Calculated properties

tetragonal P42/nmc phase of HfO₂ with 1.56% of the O sublattice left vacant without charge compensation, lattice-matched to the (001) plane of the polar phase at 0% biaxial strain, in its own lowest-energy orientation, Hf₃₂O₆₃ supercell by r²SCAN+rVV10 → theoretical density 10.543 g/cm³, effective polar-mode frequency 141 1/cm
monoclinic Hf₀.₅Zr₀.₅O₂, space group P21/c, film constrained in plane to the (011) net of the polar phase, biaxially strained by 0%, own lowest-energy orientation, alloy modeled by one Hf₁₆Zr₁₆O₆₄ SQS by r²SCAN+rVV10 → theoretical density 7.689 g/cm³, effective polar-mode frequency 294 1/cm
Mg-Hf co-doped wurtzite GaN with 4.17% Mg and 4.17% Hf on the cation sites, 0 GPa, Ga₄₄Mg₂Hf₂N₄₈ quasirandom supercell, single configuration by r²SCAN+rVV10 → theoretical density 6.233 g/cm³, effective polar phonon frequency for E ⊥ c 552 1/cm, effective polar phonon frequency along c 521 1/cm
P42/nmc tetragonal Hf₀.₅Zr₀.₅O₂, Mg on 3.12% of cation sites, compensating O vacancies on 1.56% of O sites, film constrained in plane to the (111) net of the polar phase, biaxially strained by +2%, own lowest-energy orientation, alloy modeled by one Zr₁₆Hf₁₅MgO₆₃ SQS by r²SCAN+rVV10 (remark: the tetragonal cell is distorted, and is tetragonal only on average) → theoretical density 7.950 g/cm³, effective polar-mode frequency 266 1/cm
charge-compensated Al/Gd co-doped polar orthorhombic ZrO₂ (Pca2_1) with Al on 3.12% and Gd on 3.12% of cation sites and vacancies on 1.56% of O sites, 0 GPa, Zr₃₀AlGdO₆₃ quasirandom supercell, single configuration by r²SCAN+rVV10 → theoretical density 5.969 g/cm³, effective polar-mode frequency 297 1/cm
P42/nmc tetragonal modification of ZrO₂, on a (101) polar-phase template at 0% epitaxial strain, each phase in its own minimum-energy orientation by r²SCAN+rVV10 → theoretical density 6.097 g/cm³, effective polar-mode frequency 213 1/cm
Li-Si co-doped wurtzite GaN with 12.5% Li and 25% Si on the cation sites, 0 GPa, Ga₃₀Si₁₂Li₆N₄₈ quasirandom supercell, single configuration by r²SCAN+rVV10 → theoretical density 5.106 g/cm³, effective polar phonon frequency for E ⊥ c 573 1/cm, effective polar phonon frequency along c 550 1/cm
Ca-Ti co-doped wurtzite AlN with 8.33% Ca and 8.33% Ti on the cation sites, (0001) film, -1% biaxial strain, one Al₄₀Ca₄Ti₄N₄₈ SQS by r²SCAN+rVV10 → theoretical density 3.352 g/cm³, effective polar phonon frequency for E ⊥ c 637 1/cm, effective polar phonon frequency along c 558 1/cm
polar orthorhombic (Pca21) ZrO₂ with Ta on 12.5% of the cation sites and N on 6.25% of the anion sites, 0 GPa, Zr₂₈Ta₄O₆₀N₄ quasirandom supercell, single configuration by r²SCAN+rVV10 → theoretical density 6.635 g/cm³, effective polar-mode frequency 308 1/cm
monoclinic ZrO₂ (P21/c) alloyed with Ce at 6.25% of the metal sites, 0 GPa, Zr₃₀Ce₂O₆₄ quasirandom supercell, single configuration by r²SCAN+rVV10 → theoretical density 5.903 g/cm³, effective polar-mode frequency 340 1/cm
wurtzite AlN with Y on 33.3% of the cation sites, (0001) film at -1% biaxial strain, one quasi-random Al32Y16N48 cell by r²SCAN+rVV10 → theoretical density 4.123 g/cm³, effective polar phonon frequency for E ⊥ c 547 1/cm, effective polar phonon frequency along c 457 1/cm
wurtzite AlN doped with 50% Sc on the cation sites, (0001) film, -2% biaxial strain, one Al₂₄Sc₂₄N₄₈ SQS by r²SCAN+rVV10 → theoretical density 3.471 g/cm³, effective polar phonon frequency for E ⊥ c 602 1/cm, effective polar phonon frequency along c 462 1/cm
HfO₂ (polar orthorhombic, No. 29) doped with Al and Ta on 6.25% and 6.25% of the cation sites respectively, (001) film, 0% biaxial strain, one Hf₂₈Al₂Ta₂O₆₄ SQS by r²SCAN+rVV10 → theoretical density 10.213 g/cm³, effective polar-mode frequency 307 1/cm
amorphous CuAl, melt-quenched by PBEsol (remark: a learned potential made the glass) → mass density ρ 5.51 g/cm³, volume change from the C2/m crystal with as many atoms (uncertain by 0.5 points or more) 0.1 %
polar orthorhombic (Pca21) Hf0.5Zr0.5O2 with Te on 6.25% of the cation sites, stress-free, one quasi-random Hf15Zr15Te2O64 cell by r²SCAN+rVV10 → theoretical density 8.168 g/cm³, effective polar-mode frequency 304 1/cm
solid C3H6Cl6Si3 (SMILES Cl[Si]1(Cl)C[Si](Cl)(Cl)C[Si](Cl)(Cl)C1), molecular crystal, space group P-1, 2 formula units per primitive cell by rev-vdW-DF2 → crystal density 1.857 g/cm³, wavenumber of the lowest-lying optical phonon at the Brillouin zone center 38 1/cm
polar orthorhombic (Pca21) HfO2 with Ti on 9.38% of the cation sites, stress-free, one quasi-random Hf29Ti3O64 cell by r²SCAN+rVV10 → theoretical density 10.054 g/cm³, effective polar-mode frequency 293 1/cm
wurtzite AlN doped with 8.33% In on the cation sites, (0001) film, +1% biaxial strain, one Al₄₄In₄N₄₈ SQS by r²SCAN+rVV10 → theoretical density 3.683 g/cm³, effective polar phonon frequency for E ⊥ c 638 1/cm, effective polar phonon frequency along c 590 1/cm
HfN in Fm-3m, randomly placed H atoms on N sites, 12.0 per 100 lattice sites, or 24% of the N sites by PBEsol → calculated density 13.9 g/cm³, volumetric strain with respect to the ideal crystal with an equal number of sites (error bar of at least 0.5 percentage points) -0.1 %
TiAl in P4/mmm, antisite disorder, long-range order parameter 0.00, where 1 is ordered and 0 random by PBEsol → calculated density 3.87 g/cm³, volumetric strain with respect to the ideal crystal with an equal number of sites (error bar of at least 0.5 percentage points) 1.8 %
wurtzite GaN carrying Mg on the cation sublattice at 2.08% site occupancy and O on the anion sublattice at 2.08% site occupancy, 0 GPa, Ga₄₇MgN₄₇O quasirandom supercell, single configuration by r²SCAN+rVV10 → theoretical density 6.069 g/cm³, effective polar phonon frequency for E ⊥ c 554 1/cm, effective polar phonon frequency along c 528 1/cm
WSi2 in I4/mmm, randomly placed C atoms on Si sites, 12.2 per 100 lattice sites, or 18% of the Si sites by PBEsol (remark: the lattice partly rebuilt itself on relaxing; a cell changed shape, which a film might not allow; some light atoms bonded to each other) → calculated density 9.97 g/cm³, volumetric strain with respect to the ideal crystal with an equal number of sites (error bar of at least 0.5 percentage points) -2.6 %
Pd₇₈Cu₆Si₁₆ (amorphous), nonmagnetic calculation by r2SCAN (remark: not checked against measurements; a learned potential made the glass) → mass density, ρ 10.33 g/cm³, density of states at the Fermi level 0.42 states/(eV atom)
P42/nmc tetragonal HfO₂, Sc on 12.5% of cation sites, compensating O vacancies on 3.12% of O sites, film constrained in plane to the (111) net of the polar phase, biaxially strained by -2%, own lowest-energy orientation, alloy modeled by one Hf₂₈Sc₄O₆₂ SQS by r²SCAN+rVV10 (remark: the tetragonal cell is distorted, and is tetragonal only on average) → theoretical density 9.827 g/cm³, effective polar-mode frequency 255 1/cm
monoclinic (P21/c) Hf0.5Zr0.5O2 with La on 12.5% of the cation sites and W on 6.25% of the cation sites, stress-free, one quasi-random Hf13Zr13La4W2O64 cell by r²SCAN+rVV10 (remark: the monoclinic phase is strongly distorted) → theoretical density 7.774 g/cm³, effective polar-mode frequency 243 1/cm
wurtzite Al₀.₆₇Sc₀.₃₃N doped with 8.33% La on the cation sites, (0001) film, -1% biaxial strain, one Al₂₈Sc₁₆La₄N₄₈ SQS by r²SCAN+rVV10 → theoretical density 3.856 g/cm³, effective polar phonon frequency for E ⊥ c 544 1/cm, effective polar phonon frequency along c 451 1/cm
vanadium trialuminide in #139, random substitution of aluminum by vanadium, D022 structure, 6.2 per 100 lattice sites, or 8% of the Al sites, begun with parallel moments by PBEsol → calculated density 3.99 g/cm³, volumetric strain with respect to the ideal crystal with an equal number of sites (error bar of at least 0.5 percentage points) -0.6 %
wurtzite Al0.67Sc0.33N with Ca on 4.17% of the cation sites and O on 4.17% of the anion sites, stress-free, one quasi-random Al30Sc16Ca2N46O2 cell by r²SCAN+rVV10 → theoretical density 3.380 g/cm³, effective polar phonon frequency for E ⊥ c 599 1/cm, effective polar phonon frequency along c 447 1/cm
wurtzite GaN doped with 4.17% B on the cation sites, (0001) film, +1% biaxial strain, one Ga₄₆B₂N₄₈ SQS by r²SCAN+rVV10 → theoretical density 6.024 g/cm³, effective polar phonon frequency for E ⊥ c 545 1/cm, effective polar phonon frequency along c 532 1/cm
solid Ti(C11H13N3)(NMe2)2 (C11H13N3 has SMILES CN(Cc1ccc[n-]1)Cc1ccc[n-]1), molecular P212121 phase with a 4-formula-unit primitive cell by rev-vdW-DF2 → crystal density 1.268 g/cm³, smallest unit cell dimension 9.758 Å, intermediate lattice parameter 11.540 Å, longest lattice parameter 15.039 Å
monoclinic P21/c phase of HfO₂ with 12.5% of its cations replaced by Y, one adjacent cation plane after another along the c axis of the polar phase, and 3.12% of its O atoms removed for charge neutrality, Hf₂₈Y₄O₆₂ periodic cell, no epitaxial constraint, relaxed lattice by r²SCAN+rVV10 → theoretical density 9.466 g/cm³, effective polar-mode frequency 322 1/cm
charge-compensated Al/Ti co-doped polar orthorhombic Hf₀.₅Zr₀.₅O₂ (Pca2_1) with Al on 12.5% and Ti on 6.25% of cation sites and vacancies on 3.12% of O sites, 0 GPa, Hf₁₃Zr₁₃Al₄Ti₂O₆₂ quasirandom supercell, single configuration by r²SCAN+rVV10 (remark: a more distorted form of the stress-free polar phase is lower) → theoretical density 7.399 g/cm³, effective polar-mode frequency 303 1/cm